Crystal & Space group & System & Method & Remark & Result & measured \\
\hline
ordered ZnS₀.₅Se₀.₅ & Cm, #8 & - & GGA-PBE & - & cell volume per atom 21.9 A^3/atom & - \\
Pb₃ICl₅ & - & 2D slab & revPBE & - & orientationally averaged effective hole mass (harmonic average) 2.152 m_e & - \\
In₄AlSbAs₆ & C222, #21 & - & GGA-PBE & - & heat of formation -0.16 eV atom⁻¹ & - \\
RuCoNi₂Si₈ & Cmmm, #65 & under biaxial strain of +2.25% in the (001) plane, other dimensions fixed & GGA-PBE & - & mean NN distance 2.380 angstrom; shortest Si nearest-neighbour distance 2.370 angstrom; maximum distance from Si to its first-shell neighbors 3.022 angstrom & - \\
Pt₂PdNiSi₄ & Pm, #6 & pressure: 20 GPa & r²SCAN & - & DOS within ~0.2 eV of E_F 0.245 states/eV per atom & - \\
anti-Ruddlesden–Popper Ca₄As₂O & I4/mmm, #139 & - & GGA-PBEsol & without LO-TO splitting & highest phonon wavenumber at q = 0 (without LO–TO splitting) 426 1/cm & - \\
GaP & P6₃mc, #186 & in the InP lattice & GFN1-xTB (tight binding) & - & Hill shear modulus 28.24 GPa; Hill Young's modulus E_H 64.12 GPa; elastic stiffness constant C11 70.86 GPa; elastic stiffness constant C12 12.29 GPa; elastic stiffness constant C13 7.15 GPa; elastic stiffness constant C33 69.16 GPa & unstrained GaP (F-43m): shear modulus = 56.5 GPa, Young's modulus = 140 GPa \\
Pb₃Hf₂SnO₉ & Cm, #8 & - & SCAN & doubtful & CBM effective mass 0.36 m_e & - \\
PbSiC2 & P3m1 & -2% biaxial strain in the (0001) plane & GGA-PBE & - & computed minimum vertical band gap 0.436 eV & - \\
SrCo₂Sn₂O₈ & P1, #1 & - & PBE+U & - & length of lattice vector a 5.600 angstrom; b 5.664 angstrom; cell parameter along the c axis 8.102 angstrom & - \\
ordered HgS₀.₅Se₀.₅ & P3m1, #156 & - & PET-MAD-S 1.6 (machine-learned potential) & - & B_0 50 GPa & - \\
HfSn3Se8 & P-3m1 & -2.4% biaxial strain in the (0001) plane & PBE+D3(BJ) & - & energy difference ΔE with respect to the unstrained lattice 10.92 meV per atom; average in-plane normal stress (+ tensile, − compressive) -2.978 GPa & - \\